An In atom (bonded to 4 O and 1 H; to 5 O without the defect; 1.95 Å from the defect) at interstitial H (charge -1; as H on metal; nearest metals Ga at 1.8 Å, In at 2.0 Å, In at 2.7 Å, Ga at 3.2 Å and In at 3.4 Å) in amorphous indium gallium oxide with an atomic In:Ga ratio of 1:2 was studied in DFT-r2SCAN (remark: not checked against measurements; a learned potential made the glass; usually not the lowest form at this charge; without the cell's charged background, about 0.2 eV higher per unit of positive charge; with the core hole its sign may differ), where its In 1s XPS binding energy shift (initial-state approximation) referenced to the mean of all In sites in the defect-free film equals 0.24 eV and its initial-state indium 1s core-electron binding energy minus that of the same atom without the defect equals -0.20 eV.

Within r2SCAN ΔSCF, S on C's site next to Ti on Si's site in 4H-SiC (P63mc) (4H polytype, charge +2, on the C site with 4 Si at 1.89 Å and the Si site with 4 C at 1.88 to 1.89 Å, atom: C with 3 Si at 1.85 to 1.89 Å and 1 Ti at 1.97 Å, 2.0 Å from the defect) (remark: such values missed their lab check) is found to have a carbon 1s core-electron binding energy minus its value at the same site in the defect-free lattice of 0.25 eV, a C 1s core-level shift with respect to the site-averaged pristine bulk value of 0.22 eV, an initial-state C 1s binding-energy shift with respect to the corresponding site in the pristine crystal of 0.47 eV and a screening contribution to the C 1s binding-energy shift with respect to the corresponding site in the pristine crystal of -0.22 eV.

Hf-site Sn paired with O-site C in monoclinic HfO₂ (charge +1, spin 1/2, on the O site with 3 Hf at a mean 2.08 Å, about C1 symmetry, nucleus: Hf with 6 O at 2.04 to 2.17 Å and 1 C at 2.33 Å, 2.33 Å from the atom with the most spin) was studied in PBEsol on HSE06 geometries (remark: this charge is never the stable one), where its integrated spin magnetization in the atom's Voronoi volume equals 0.083 electrons.

A neutral S atom on Si's site in bromine-terminated Si(001)-2×1 surface (cell cross-section 2.36 nm² parallel to the surface) was studied in r2SCAN+rVV10, where its mean sulfur–host bond length in the third atomic layer between the dimer rows equals 2.33 Å, its mean sulfur–host bond length in the fourth atomic layer between the dimer rows equals 2.48 Å, its mean bond length of S to its host neighbors in the fourth layer below a dimer row equals 2.43 Å, its mean S-host bond distance (S in the 6th atomic layer) equals 2.46 Å, its ⟨d(S–host)⟩, layer 9 equals 2.46 Å and its mean S–host bond length in the top atomic layer, without that site's Br equals 2.32 Å.

CH₃NCH₂_ads → CH₃NCH_ads + H_ads on aluminum-terminated Ni₂Al₃(10-11) was studied in rev-vdW-DF2, where its carbon-hydrogen distance in the activated complex (bond being broken) equals 1.61 Å, its magnitude of the imaginary vibrational wavenumber at the saddle point, slab kept rigid equals 701 1/cm, its net charge on the adsorbate at the saddle point (Bader partitioning) equals -1.56 e and its change in forward activation energy on including zero-point energy equals -0.16 eV.

Within DFT-r2SCAN, interstitial Rh diffusion in MoN (Pnma, No. 62) (lattice constants b < c < a) is found to have a q_Bader(Rh) at the transition state of -0.10 e, a magnetic moment of Rh at the transition state of 0 μB, a saddle-point relaxation volume of 22.8 Å³, a closest Rh-N contact in the saddle-point configuration of 1.83 Å and a closest Rh-Mo contact in the saddle-point configuration of 2.21 Å.

Within DFT-PBEsol, a single Al adatom at a B step (with a triangular microfacet), with Ta in every second site of its edge, of Al(111) (remark: the same calculation in r2SCAN+rVV10 missed its lab check on metal adatoms; the added element's arrangement is assumed) is found to have an adatom adsorption energy at the lower step edge, referenced to the isolated atom (negative if bound) of -4.033 eV.

Within optB88-vdW//rev-vdW-DF2, the reaction Ir(MeCp)(cod)* → Ir(cyclo[C(CH2)CHCHCHCH])(cod)* + H* on Ir(111) precovered with 7.4 O per nm² (1.61 nm² cell, cod: 1,5-cyclooctadiene) (remark: the same calculation in rev-vdW-DF2 missed its lab check on clean surfaces' barriers; any barrier to entering the layer is left out) is found to have a transition-state level on the energy profile, with the gas-phase reactant as zero of -0.27 eV.